Calculated properties

formula & symmetry & system & functional & remark & result \\
\hline
Mo$_{2}$N & I4$_{1}$/amd & freestanding nanowire (growth direction [001], diameter 0.59 nm), 18 atoms per unit cell, composition Mo$_{12}$N$_{6}$ & PBEsol on rescaled r2SCAN geometries & not checked against measurements & energy per atom relative to the bulk crystal at 0 K 1.376 eV per atom; excess energy per unit nominal surface area at 0 K 2.75 J/m^2 \\
reaction AlH(acac)* → AlH* + acac* on Al-terminated θ-CuAl2(001) & - & acac: acetylacetonate & r2SCAN+rVV10//rev-vdW-DF2 & the same calculation in rev-vdW-DF2 missed its lab check; the surface itself rearranges & reaction barrier measured from the adsorbed reactant 0.85 eV \\